Computed values

Zr2Pt3Al (space group R-3m) by GGA-PBEsol → lowest ω$_{opt}$(Γ) (< 0 if imaginary) 31.00 cm⁻¹
RbNaZn2Bi2 (space group P-3m1) by r²SCAN → theoretical band gap 0.00 eV
Ti-Pt-Ga compound Ti$_{3}$Pt$_{2}$Ga (space group P4/mmm) by PET-OMAD-S (machine-learned potential) → lowest ω$_{opt}$(Γ) (< 0 if imaginary) 65.63 cm⁻¹
SiBr$_{3}$ (space group R$\bar{3}$), pressurized to 4 GPa by PBEsol+D3 → lowest ω$_{opt}$(Γ) (< 0 if imaginary) 48.66 cm⁻¹
Ti-Mo-Pt-Al compound TiMoPtAl (space group Pmmm) by EAM (force field) (remark: doubtful: it relaxed to a cell whose proportions differ from the given one's by over 8%) → polycrystalline shear modulus in the Voigt-Reuss-Hill approximation 42.72 GPa, Young's modulus (Voigt–Reuss–Hill average) 116.7 GPa, Poisson's ratio (Voigt–Reuss–Hill average) 0.366, longitudinal sound speed in the polycrystalline material 4.645 km/s, S-wave velocity of the polycrystalline material 2.136 km/s, Debye temperature from elastic wave velocities 283.1 K
PrMn2SiGe (space group Cmcm) by PBEsol+SOC (remark: doubtful) → electronic DOS in a window of about ±0.4 eV centered on the Fermi energy 1.668 states/eV per atom, max. atomic spin moment m$_{s}$ 1.710 μ_B
hafnium chromium nitride Hf$_{2}$CrN (space group P6$_{3}$/mmc) by PBEsol+DMFT (remark: not the ground state) → max. long-lived d moment (PM state) 3.605 μ_B, largest instantaneous d-shell moment m$_{inst}$ 3.853 μ_B
lanthanum selenide LaSe$_{2}$ (space group Immm), ε$_{biax}$ = +2.25% in the (010) plane, all other strains zero by vdW-DF3-opt2 → energy relative to the unstrained structure 8.847 meV atom⁻¹, mean in-plane normal stress in the tension-positive convention 2.140 GPa
mercury tin selenide HgSnSe (space group P3m1) by HSE → electron effective mass m* 0.22 mₑ
zinc manganese telluride ZnMn$_{3}$Te$_{4}$ (space group R3m) by GGA-PBEsol (remark: not the ground state) → lowest ω$_{opt}$(Γ) (< 0 if imaginary) 25.19 cm⁻¹
AcNaSbH (space group P$\bar{6}$m2), under uniaxial strain of +1% in the [0001] direction by r²SCAN → energy relative to the unstrained structure 0.610 meV atom⁻¹, stress along the uniaxial loading direction (positive for tension) 0.818 GPa
scandium gallium nitride Sc$_{4}$GaN$_{5}$ (space group I4/m) by HSE → average volume per atom 11.0 Å³ per atom